Simulation summary

Crystal & Space group & System & Method & Remark & Result \\
\hline
amorphous multicomponent oxide with In, Ga and Zn cations in a mole ratio of 2:3:1 & - & O atom (bonded to 2 In and 1 Zn; to 2 In, 1 Ga and 1 Zn without the defect; 2.61 Å from the defect) at an O vacancy holding one H (charge -1; as H on metal; the missing O was bonded to 2 In, 1 Ga and 1 Zn; nearest metals In at 1.5 Å, In at 1.8 Å, In at 2.6 Å, In at 2.8 Å and Ga at 3.4 Å) & DFT-r2SCAN & not checked against measurements; a learned potential made the glass; metals trap two of the electrons, and in HSE06 such forms are almost never as stable as charge +1; without the cell's charged background, about 0.2 eV higher per unit of positive charge; with the core hole its sign may differ & ΔEB(O 1s, initial state) with respect to the pristine-film O average -0.55 eV; O 1s BE shift (initial state only, same atom, defective minus pristine) -0.49 eV \\
clean 2×1-reconstructed Ge(001) surface & - & band of the rock of SiH2 bonded to Ge and Si (mixed with the rock of SiH3 bonded to Si; one mode per cell) at the reacting site after the step Si2H6(g) → Si2H5* + H* (at neighbouring atoms of two dimers in one row (bare Ge and bare Ge)), supercell cross-section 2.6 nm² & r2SCAN+rVV10 & not checked against measurements; this method's intensities are noisy on Si and Ge, and weak ones by twofold or more; the product may have lower forms & IR intensity per cell from the dynamic dipole normal to the surface 0.1 km/mol \\
dissociative (e,2e) reaction of gas-phase GeH(OH)₂ leading to neutral Ge(OH)₂ and the H⁺ ion & - & - & B2GP-PLYP-D3(BJ)//ωB97X-D3(BJ) & not checked against measurements & thermochemical threshold at 0 K 14.59 eV \\
second transition state in the aqueous cleavage of the Si-O bond of Si(CH3)3-OSi(OH)3 (a cluster model of a silylated oxide or low-k film) by H2O2 (keeping its O-O bond) & - & 3 further explicit waters, etchant at 1 mol/L, associative path; at this point: Si-O breaks and 2 H transfers & ωB97M-V/SMD//B3LYP-D4 & - & WBI(Si–O_leaving) 0.38; IAO partial charge of the central Si 1.50 e; IAO charge q(O) of the leaving atom -1.01 e \\
a-HfO₂ with an OH site density of 6.7 sites/nm² & - & reaction O-H* + HfCp(NMe2)3 → O-Hf(C5H5)(NMe2)2* + HNMe2 (HfCp(NMe2)3 = (cyclopentadienyl)tris(dimethylamido)hafnium) at a full inhibitor layer of ethanethiol (bound by EtSH + OH* → C2H5S* + H2O; 3.3 per nm²), simulation cell cross-section 1.19 nm² & HSE06-D3(BJ)//r2SCAN+rVV10 & not checked against measurements; a surface atom is drawn up, over an unknown barrier; an unconfirmed saddle; one patch of a glass that a learned potential made & ETS relative to the separated reactants -0.22 eV; activation energy from the adsorbed state 0.79 eV; increase in TS energy caused by the inhibitor, relative to the uninhibited surface, each at its best site 1.53 eV \\
tin interstitial in amorphous Cu₅₀Ta₅₀ & - & atom relaxed after insertion at the largest voids, unweighted mean over sites & PBEsol on r2SCAN geometries & not checked against measurements; a learned potential made the glass & E_sol (ref. bulk Sn) 0.57 eV \\
GaP & F-43m & Frank partial of interstitial type, Burgers vector 1/3⟨111⟩, line along ⟨110⟩, fault plane (111), lowest core structure found, dipole array with cores 19 Å apart & DFT-r2SCAN & not checked against measurements & minimum Voronoi atomic volume deviation from the bulk value in the P dislocation core -10.7 %; max. ΔV/V_bulk of the atomic Voronoi cells at the P core 12.8 % \\
tetragonal SnP & - & DFT-r2SCAN optimised crystal structure & r2SCAN+SOC + Boltzmann transport with a constant mean free path & not checked against measurements & three-axis-averaged transverse orbital Δρ/ρ(0) at Bℓ = 100 T nm (ℓ the mean free path) 0.33 %; three-axis-averaged transverse orbital Δρ/ρ(0) at Bℓ = 1000 T nm (ℓ the mean free path) 13 %; orbital LMR at B × MFP = 100 T nm (mean of three axes) 0.068 %; orbital LMR at B × MFP = 1000 T nm (mean of three axes) 2.8 % \\
nitrogen adatom on the clean NiAl (110) surface & - & coverage of 1.08 nm⁻² & rev-vdW-DF2 & a bond of the surface opens & shortest N(adsorbate)-Ni(surface) bond length 1.88 Å \\
bare W(110) & - & MoOF4 adsorbed on a full inhibitor layer of acetic acid (bound by AcOH → C2H3O2* + ½ H2; 7.4 per nm²), less one molecule per cell,, 1.48 nm² cell, gas at 10 Pa & transition-state theory on optB88-vdW//r2SCAN+rVV10 & not checked against measurements; the inhibitors move aside, over an unknown barrier; with estimated vibrations & log₁₀ of the equilibrium fractional surface coverage of the undissociated molecule at 400 °C, reactions excluded -5.5 \\
amorphous multicomponent oxide with In, Ga and Zn cations in a mole ratio of 3:1:1 & - & O vacancy (charge +1; the missing O was bonded to 4 In; nearest metals In at 2.2 Å, In at 2.2 Å, In at 2.3 Å, In at 2.3 Å and Ga at 3.8 Å) & LAK on r2SCAN geometries & not checked against measurements; a learned potential made the glass; it may ionize in a larger cell; this form is never the stable one in HSE06 & standard deviation of the full EPR spectrum due to In, Ga and H hyperfine splittings 409.0 mT; standard deviation of the full EPR spectrum due to In, Ga and H hyperfine splittings excluding the largest-contributing nucleus 14.0 mT; spin-density participation ratio normalised to a cell of about 170 atoms 0.037 \\
an extra Pt atom in amorphous Ta4N5 & - & relaxed from the largest voids, mean over sites & PBEsol on r2SCAN geometries & the same calculation in r2SCAN missed its lab check; a learned potential made the glass; other atoms move most in some hops; some hops end in hardly any well; single hops understate the barrier to diffusion & minimum migration energy for one hop 1.46 eV; formation energy of the saddle-point configuration of the lowest-barrier hop, with μ_Pt = E(bulk Pt) 1.57 eV \\